DFT results

[r²SCAN+U] AlCrO3 in R3c, temperature: 600 (remark: without scattering by spins): largest principal value of the r2SCAN+U BTE lattice thermal conductivity tensor at 600 K = 14.56 W/m·K, average lattice thermal conductivity of the isotopically pure crystal at 600 K (BTE, r2SCAN+U) = 13.73 W/m·K, lattice thermal conductivity along the a axis at 600 K from the Boltzmann transport equation with r2SCAN+U = 13.25 W/m·K, b-axis κ_L at 600 K from the phonon BTE with r2SCAN+U = 13.25 W/m·K, lattice thermal conductivity along the c axis at 600 K (BTE, r2SCAN+U) = 14.56 W/m·K
[r²SCAN+U] MgVO3 in P-1, no. 2, temperature: 600 (remark: without scattering by spins): largest principal value of the r2SCAN+U BTE lattice thermal conductivity tensor at 600 K = 6.23 W/m·K, average lattice thermal conductivity of the isotopically pure crystal at 600 K (BTE, r2SCAN+U) = 5.63 W/m·K, lattice thermal conductivity along the a axis at 600 K from the Boltzmann transport equation with r2SCAN+U = 5.48 W/m·K, b-axis κ_L at 600 K from the phonon BTE with r2SCAN+U = 5.46 W/m·K, lattice thermal conductivity along the c axis at 600 K (BTE, r2SCAN+U) = 5.45 W/m·K
[r²SCAN+U] RaUO4 in Pbcm, no. 57, temperature: 600: largest principal value of the r2SCAN+U BTE lattice thermal conductivity tensor at 600 K = 1.87 W/m·K, average lattice thermal conductivity of the isotopically pure crystal at 600 K (BTE, r2SCAN+U) = 1.62 W/m·K, four-phonon contribution to the total scattering rate of heat-carrying phonons at 600 K (BTE, r2SCAN+U) = 16.0 %, thermal-conductivity-weighted median phonon mean free path Λ_50 at 600 K (Boltzmann transport, r2SCAN with Hubbard U) = 3.1 nm, lattice thermal conductivity along the a axis at 600 K from the Boltzmann transport equation with r2SCAN+U = 1.27 W/m·K, b-axis κ_L at 600 K from the phonon BTE with r2SCAN+U = 1.69 W/m·K